Calculated properties

rhombohedral CeIr3 (space group R-3m, rhombohedral) by r²SCAN → 5d-projected local density of states at the Fermi level per eV per cerium atom 0.31, 4f-projected local density of states at the Fermi level per eV per cerium atom 0.87, 5d-projected local density of states at the Fermi level per eV per iridium atom 0.54
orthorhombic GdSe3Yb (space group Cmcm, orthorhombic) by r²SCAN+rVV10 → 5d-projected local density of states at the Fermi level per eV per gadolinium atom 0.018, 4f-projected local density of states at the Fermi level per eV per gadolinium atom 0.008, 5d-projected local density of states at the Fermi level per eV per ytterbium atom 0.023, 4f-projected local density of states at the Fermi level per eV per ytterbium atom 1.37, 4p-projected local density of states at the Fermi level per eV per selenium atom 0.12
monoclinic As4FeIr (space group P2/m, monoclinic) by r²SCAN → 3d-projected local density of states at the Fermi level per eV per iron atom 0.22, 5d-projected local density of states at the Fermi level per eV per iridium atom 0.20, 4s-projected local density of states at the Fermi level per eV per arsenic atom 0.009, 4p-projected local density of states at the Fermi level per eV per arsenic atom 0.10
monoclinic Ru3Ta6W (space group P2_1/m, monoclinic) by r²SCAN → 5d-projected local density of states at the Fermi level per eV per tantalum atom 0.27, 5d-projected local density of states at the Fermi level per eV per tungsten atom 0.33, 4d-projected local density of states at the Fermi level per eV per ruthenium atom 0.25
tetragonal NiPTa4 (space group P4/mcc, tetragonal) by r²SCAN → 5d-projected local density of states at the Fermi level per eV per tantalum atom 0.73, 3d-projected local density of states at the Fermi level per eV per nickel atom 0.49, 3p-projected local density of states at the Fermi level per eV per phosphorus atom 0.073
monoclinic Au3Sn2Ti4 (space group C2/m, monoclinic) by r²SCAN → 3d-projected local density of states at the Fermi level per eV per titanium atom 0.55, 5d-projected local density of states at the Fermi level per eV per gold atom 0.060, 5s-projected local density of states at the Fermi level per eV per tin atom 0.021, 5p-projected local density of states at the Fermi level per eV per tin atom 0.11
ScFe2B6 (space group Immm) by r²SCAN → 3d-projected local density of states at the Fermi level per eV per scandium atom 0.21, 3d-projected local density of states at the Fermi level per eV per iron atom 0.74, 2p-projected local density of states at the Fermi level per eV per boron atom 0.10
monoclinic O6Sr3Ta (space group C2/m, monoclinic) by r²SCAN → 4d-projected local density of states at the Fermi level per eV per strontium atom 0.043, 5d-projected local density of states at the Fermi level per eV per tantalum atom 0.007, 2p-projected local density of states at the Fermi level per eV per oxygen atom 0.64
La6Au3N2 (space group I4/mmm) by r²SCAN → 5d-projected local density of states at the Fermi level per eV per lanthanum atom 1.37, 4f-projected local density of states at the Fermi level per eV per lanthanum atom 0.11, 5d-projected local density of states at the Fermi level per eV per gold atom 0.096, 2p-projected local density of states at the Fermi level per eV per nitrogen atom 0.15
monoclinic PaPu2S6Tl3 (space group C2/m, monoclinic) by r²SCAN+rVV10 → 3p-projected local density of states at the Fermi level per eV per sulfur atom 0.020
tetragonal Mn3TaV2 (space group P4/mmm, tetragonal) by r²SCAN → 5d-projected local density of states at the Fermi level per eV per tantalum atom 0.49, 3d-projected local density of states at the Fermi level per eV per vanadium atom 0.32, 3d-projected local density of states at the Fermi level per eV per manganese atom 0.27
tetragonal Ge3La2PPt4 (space group P-4m2, tetragonal) by r²SCAN → 5d-projected local density of states at the Fermi level per eV per lanthanum atom 0.75, 4f-projected local density of states at the Fermi level per eV per lanthanum atom 0.12, 5d-projected local density of states at the Fermi level per eV per platinum atom 0.38, 4s-projected local density of states at the Fermi level per eV per germanium atom 0.070, 4p-projected local density of states at the Fermi level per eV per germanium atom 0.45, 3p-projected local density of states at the Fermi level per eV per phosphorus atom 0.29
tetragonal CoIn3La4 (space group P4/mmm, tetragonal) by r²SCAN → 5d-projected local density of states at the Fermi level per eV per lanthanum atom 0.64, 4f-projected local density of states at the Fermi level per eV per lanthanum atom 0.079, 3d-projected local density of states at the Fermi level per eV per cobalt atom 0.16, 5s-projected local density of states at the Fermi level per eV per indium atom 0.039, 5p-projected local density of states at the Fermi level per eV per indium atom 0.33
monoclinic AuCu2Pd2 (space group C2/m, monoclinic) by r²SCAN → 4d-projected local density of states at the Fermi level per eV per palladium atom 0.32, 3d-projected local density of states at the Fermi level per eV per copper atom 0.098, 5d-projected local density of states at the Fermi level per eV per gold atom 0.096
6H-SrIrO3 (space group C2/c) by r²SCAN → 4d-projected local density of states at the Fermi level per eV per strontium atom 0.042, 5d-projected local density of states at the Fermi level per eV per iridium atom 1.26, 2p-projected local density of states at the Fermi level per eV per oxygen atom 0.22
rhombohedral Pd7Sr3Zn2 (space group R-3m, rhombohedral) by r²SCAN → 4d-projected local density of states at the Fermi level per eV per strontium atom 0.32, 4d-projected local density of states at the Fermi level per eV per palladium atom 0.19, 3d-projected local density of states at the Fermi level per eV per zinc atom 0.008
hexagonal MnNb3Se8 (space group P-6m2, hexagonal) by r²SCAN+rVV10 → 3d-projected local density of states at the Fermi level per eV per manganese atom 0.047, 4d-projected local density of states at the Fermi level per eV per niobium atom 0.97, 4p-projected local density of states at the Fermi level per eV per selenium atom 0.12
tetragonal CrIn3Ni12 (space group P4/mmm, tetragonal) by r²SCAN → 3d-projected local density of states at the Fermi level per eV per chromium atom 0.91, 3d-projected local density of states at the Fermi level per eV per nickel atom 0.91, 5s-projected local density of states at the Fermi level per eV per indium atom 0.064, 5p-projected local density of states at the Fermi level per eV per indium atom 0.13
rhombohedral Al3La2Pd (space group R-3m, rhombohedral) by r²SCAN → 5d-projected local density of states at the Fermi level per eV per lanthanum atom 0.70, 4f-projected local density of states at the Fermi level per eV per lanthanum atom 0.089, 4d-projected local density of states at the Fermi level per eV per palladium atom 0.24, 3p-projected local density of states at the Fermi level per eV per aluminum atom 0.28
tetragonal Au3CuPd4 (space group I4/mmm, tetragonal) by r²SCAN → 4d-projected local density of states at the Fermi level per eV per palladium atom 0.61, 3d-projected local density of states at the Fermi level per eV per copper atom 0.18, 5d-projected local density of states at the Fermi level per eV per gold atom 0.15
monoclinic BiSeSn (space group Cm, monoclinic) by r²SCAN+rVV10 → 6s-projected local density of states at the Fermi level per eV per bismuth atom 0.001, 6p-projected local density of states at the Fermi level per eV per bismuth atom 0.027, 5s-projected local density of states at the Fermi level per eV per tin atom 0.003, 5p-projected local density of states at the Fermi level per eV per tin atom 0.008, 4p-projected local density of states at the Fermi level per eV per selenium atom 0.007
orthorhombic BaInSnSr (space group Amm2, orthorhombic) by r²SCAN → 5d-projected local density of states at the Fermi level per eV per barium atom 0.47, 4d-projected local density of states at the Fermi level per eV per strontium atom 0.30, 5s-projected local density of states at the Fermi level per eV per indium atom 0.014, 5p-projected local density of states at the Fermi level per eV per indium atom 0.66, 5s-projected local density of states at the Fermi level per eV per tin atom 0.001, 5p-projected local density of states at the Fermi level per eV per tin atom 0.18
monoclinic AuCa2Ga3 (space group Cm, monoclinic) by r²SCAN → 3d-projected local density of states at the Fermi level per eV per calcium atom 0.39, 5d-projected local density of states at the Fermi level per eV per gold atom 0.084, 4s-projected local density of states at the Fermi level per eV per gallium atom 0.029, 4p-projected local density of states at the Fermi level per eV per gallium atom 0.42
monoclinic Cu2Se3Y (space group C2/m, monoclinic) by r²SCAN → 4d-projected local density of states at the Fermi level per eV per yttrium atom 0.21, 3d-projected local density of states at the Fermi level per eV per copper atom 0.63, 4p-projected local density of states at the Fermi level per eV per selenium atom 0.73
trigonal CuGa2Rh3 (space group P-3m1, trigonal) by r²SCAN → 4d-projected local density of states at the Fermi level per eV per rhodium atom 0.64, 3d-projected local density of states at the Fermi level per eV per copper atom 0.35, 4s-projected local density of states at the Fermi level per eV per gallium atom 0.022, 4p-projected local density of states at the Fermi level per eV per gallium atom 0.11
tetragonal Ag2La3Mg (space group P4/mmm, tetragonal) by r²SCAN → 5d-projected local density of states at the Fermi level per eV per lanthanum atom 1.20, 4f-projected local density of states at the Fermi level per eV per lanthanum atom 0.10, 4d-projected local density of states at the Fermi level per eV per silver atom 0.065
orthorhombic Al5Ni6Zn (space group Cmmm, orthorhombic) by r²SCAN → 3d-projected local density of states at the Fermi level per eV per nickel atom 0.51, 3d-projected local density of states at the Fermi level per eV per zinc atom 0.012, 3p-projected local density of states at the Fermi level per eV per aluminum atom 0.27
monoclinic AsP2Te3Y6 (space group C2/m, monoclinic) by r²SCAN+rVV10 → 4d-projected local density of states at the Fermi level per eV per yttrium atom 0.63, 4s-projected local density of states at the Fermi level per eV per arsenic atom 0.004, 4p-projected local density of states at the Fermi level per eV per arsenic atom 0.078, 3p-projected local density of states at the Fermi level per eV per phosphorus atom 0.060, 5s-projected local density of states at the Fermi level per eV per tellurium atom 0.004, 5p-projected local density of states at the Fermi level per eV per tellurium atom 0.087
trigonal AsCaO6Rh (space group P-31c, trigonal) by r²SCAN → 3d-projected local density of states at the Fermi level per eV per calcium atom 0.013, 4d-projected local density of states at the Fermi level per eV per rhodium atom 0.67, 4s-projected local density of states at the Fermi level per eV per arsenic atom 0.008, 4p-projected local density of states at the Fermi level per eV per arsenic atom 0.007, 2p-projected local density of states at the Fermi level per eV per oxygen atom 0.11
Pd9CuGa2 (space group P4/mmm) by r²SCAN → 4d-projected local density of states at the Fermi level per eV per palladium atom 1.00, 3d-projected local density of states at the Fermi level per eV per copper atom 0.36, 4s-projected local density of states at the Fermi level per eV per gallium atom 0.21, 4p-projected local density of states at the Fermi level per eV per gallium atom 0.19
Pd2SnSe3 (space group P-3m1) by r²SCAN → 4d-projected local density of states at the Fermi level per eV per palladium atom 0.72, 5s-projected local density of states at the Fermi level per eV per tin atom 0.14, 5p-projected local density of states at the Fermi level per eV per tin atom 0.70, 4p-projected local density of states at the Fermi level per eV per selenium atom 0.59
murchisite (Cr5S6) by r²SCAN → 3d-projected local density of states at the Fermi level per eV per chromium atom 0.76, 3p-projected local density of states at the Fermi level per eV per sulfur atom 0.19